First-principles data

Task: estimate the r²SCAN result for Rh3Zn2Al [P-3m1] (spin-orbit: if heavy).
Answer: phonon-limited resistivity at 300 K along the most conductive direction (r2SCAN, with any spin-orbit correction) 3.55 μΩ·cm, ratio of worst-direction to best-direction resistivity in r2SCAN, after any SOC correction 1.10, phonon-limited electrical resistivity at 77 K from the Ziman formula 0.55 μΩ·cm, (1/ρ)(dρ/dT) of the phonon-limited resistivity at 300 K in r2SCAN with any SOC correction 0.366 % per K, electron transport relaxation time τtr at 300 K (Drude model, r2SCAN, incl. any SOC correction) 32.2 fs and plasma energy ħω_p calculated with r2SCAN, including any SOC shift 6.44 eV

Q: What does r²SCAN give for V3CrCoB4 [Cm] (spin-orbit: if heavy)?
A: The phonon-limited resistivity at 300 K along the most conductive direction (r2SCAN, with any spin-orbit correction) is 24.85 μΩ·cm, the ratio of worst-direction to best-direction resistivity in r2SCAN, after any SOC correction is 1.46, the phonon-limited resistivity at 77 K from the Ziman formula (r2SCAN, including any spin-orbit correction) is 1.96 μΩ·cm, the phonon-limited temperature coefficient of resistivity α (300 K) is 0.448 % per K, the electron transport relaxation time τtr at 300 K (Drude model, r2SCAN, incl. any SOC correction) is 17.5 fs and the plasma energy ħω_p calculated with r2SCAN, including any SOC shift is 3.09 eV.

Q: What does r²SCAN give for Ca2Cu3Zn14 [R-3m] (spin-orbit: if heavy)?
A: The phonon-limited resistivity at 300 K along the most conductive direction (r2SCAN, with any spin-orbit correction) is 14.50 μΩ·cm, the ratio of worst-direction to best-direction resistivity in r2SCAN, after any SOC correction is 1.19, the phonon-limited resistivity at 77 K from the Ziman formula (r2SCAN, including any spin-orbit correction) is 2.80 μΩ·cm, the (1/ρ)(dρ/dT) of the phonon-limited resistivity at 300 K in r2SCAN with any SOC correction is 0.355 % per K, the electron transport relaxation time τtr at 300 K (Drude model, r2SCAN, incl. any SOC correction) is 12.1 fs and the plasma energy ħω_p calculated with r2SCAN, including any SOC shift is 4.98 eV.

Task: estimate the r²SCAN result for LiNiGa2 [Fm-3m] (spin-orbit: if heavy).
Answer: phonon-limited resistivity at 300 K along the most conductive direction (r2SCAN, with any spin-orbit correction) 7.17 μΩ·cm, ratio of worst-direction to best-direction resistivity in r2SCAN, after any SOC correction 1.00, phonon-limited resistivity at 77 K from the Ziman formula (r2SCAN, including any spin-orbit correction) 1.13 μΩ·cm, (1/ρ)(dρ/dT) of the phonon-limited resistivity at 300 K in r2SCAN with any SOC correction 0.365 % per K, electron transport relaxation time τtr at 300 K (Drude model, r2SCAN, incl. any SOC correction) 12.9 fs and plasma energy ħω_p calculated with r2SCAN, including any SOC shift 7.26 eV

Task: estimate the r²SCAN result for Mg3Pd5Cu [I4mm] (spin-orbit: if heavy).
Answer: phonon-limited resistivity at 300 K along the most conductive direction (r2SCAN, with any spin-orbit correction) 4.52 μΩ·cm, ratio of worst-direction to best-direction resistivity in r2SCAN, after any SOC correction 1.15, phonon-limited resistivity at 77 K from the Ziman formula (r2SCAN, including any spin-orbit correction) 0.88 μΩ·cm, (1/ρ)(dρ/dT) of the phonon-limited resistivity at 300 K in r2SCAN with any SOC correction 0.354 % per K, electron momentum relaxation time at 300 K (Drude model) 29.3 fs and intraband plasma energy at the r2SCAN level 5.94 eV

Q: What does r²SCAN give for Sc4BeB3O2 [P-6m2] (spin-orbit: if heavy)?
A: The phonon-limited resistivity at 300 K along the most conductive direction (r2SCAN, with any spin-orbit correction) is 29.33 μΩ·cm, the ratio of worst-direction to best-direction resistivity in r2SCAN, after any SOC correction is 2.60, the phonon-limited resistivity at 77 K from the Ziman formula (r2SCAN, including any spin-orbit correction) is 1.59 μΩ·cm, the phonon-limited temperature coefficient of resistivity α (300 K) is 0.475 % per K, the electron transport relaxation time τtr at 300 K (Drude model, r2SCAN, incl. any SOC correction) is 12.6 fs and the plasma energy ħω_p calculated with r2SCAN, including any SOC shift is 3.25 eV.

Q: What does r²SCAN give for ScZr3C4 [Pm-3m] (spin-orbit: if heavy)?
A: The phonon-limited resistivity at 300 K along the most conductive direction (r2SCAN, with any spin-orbit correction) is 8.52 μΩ·cm, the ratio of worst-direction to best-direction resistivity in r2SCAN, after any SOC correction is 1.00, the phonon-limited resistivity at 77 K from the Ziman formula (r2SCAN, including any spin-orbit correction) is 0.37 μΩ·cm, the phonon-limited temperature coefficient of resistivity α (300 K) is 0.511 % per K, the electron transport relaxation time τtr at 300 K (Drude model, r2SCAN, incl. any SOC correction) is 22.7 fs and the plasma energy ħω_p calculated with r2SCAN, including any SOC shift is 5.03 eV.

Task: estimate the r²SCAN result for MgNiRhAl5 [P31m] (spin-orbit: if heavy).
Answer: phonon-limited resistivity at 300 K along the most conductive direction (r2SCAN, with any spin-orbit correction) 25.39 μΩ·cm, ratio of worst-direction to best-direction resistivity in r2SCAN, after any SOC correction 1.63, phonon-limited resistivity at 77 K from the Ziman formula (r2SCAN, including any spin-orbit correction) 3.94 μΩ·cm, (1/ρ)(dρ/dT) of the phonon-limited resistivity at 300 K in r2SCAN with any SOC correction 0.380 % per K, electron transport relaxation time τtr at 300 K (Drude model, r2SCAN, incl. any SOC correction) 16.3 fs and intraband plasma energy at the r2SCAN level 3.21 eV

Task: estimate the r²SCAN result for Li4Zn3Al [P-4m2].
Answer: phonon-limited resistivity at 300 K along the most conductive direction (r2SCAN, with any spin-orbit correction) 7.63 μΩ·cm

Task: estimate the r²SCAN result for ScAlSi [Cmcm] (spin-orbit: if heavy).
Answer: phonon-limited resistivity at 300 K along the most conductive direction (r2SCAN, with any spin-orbit correction) 12.12 μΩ·cm, ratio of worst-direction to best-direction resistivity in r2SCAN, after any SOC correction 2.42, phonon-limited resistivity at 77 K from the Ziman formula (r2SCAN, including any spin-orbit correction) 1.42 μΩ·cm, (1/ρ)(dρ/dT) of the phonon-limited resistivity at 300 K in r2SCAN with any SOC correction 0.404 % per K, electron transport relaxation time τtr at 300 K (Drude model, r2SCAN, incl. any SOC correction) 16.9 fs and plasma energy ħω_p calculated with r2SCAN, including any SOC shift 4.19 eV

Task: estimate the r²SCAN result for LiNi2P2 [I4/mmm] (spin-orbit: if heavy).
Answer: phonon-limited resistivity at 300 K along the most conductive direction (r2SCAN, with any spin-orbit correction) 18.67 μΩ·cm, ratio of worst-direction to best-direction resistivity in r2SCAN, after any SOC correction 1.18, phonon-limited resistivity at 77 K from the Ziman formula (r2SCAN, including any spin-orbit correction) 2.72 μΩ·cm, (1/ρ)(dρ/dT) of the phonon-limited resistivity at 300 K in r2SCAN with any SOC correction 0.385 % per K, electron transport relaxation time τtr at 300 K (Drude model, r2SCAN, incl. any SOC correction) 11.5 fs and plasma energy ħω_p calculated with r2SCAN, including any SOC shift 4.52 eV

Q: What does r²SCAN give for NaPdAl4As2 [R-3m] (spin-orbit: if heavy)?
A: The phonon-limited resistivity at 300 K along the most conductive direction (r2SCAN, with any spin-orbit correction) is 15.28 μΩ·cm, the ratio of worst-direction to best-direction resistivity in r2SCAN, after any SOC correction is 61.56, the phonon-limited resistivity at 77 K from the Ziman formula (r2SCAN, including any spin-orbit correction) is 2.86 μΩ·cm, the (1/ρ)(dρ/dT) of the phonon-limited resistivity at 300 K in r2SCAN with any SOC correction is 0.389 % per K, the electron transport relaxation time τtr at 300 K (Drude model, r2SCAN, incl. any SOC correction) is 19.8 fs and the plasma energy ħω_p calculated with r2SCAN, including any SOC shift is 3.30 eV.